bare MgO(100), surface Mg atom (bonded to H and 5 O; level with the adsorbate-free surface's top heavy atom; one of 2 alike) beside intact adsorbed SiH3(NMe2), coverage 0.71 per nm² | PBEsol ΔSCF on r2SCAN+rVV10 geometries (remark: its lab check passed, but had no case like this; its calibration, in a metal, may not carry over) | BE(Mg 2p3/2) relative to E_vac of the surface prior to adsorption (single-line experimental calibration): 53.53 eV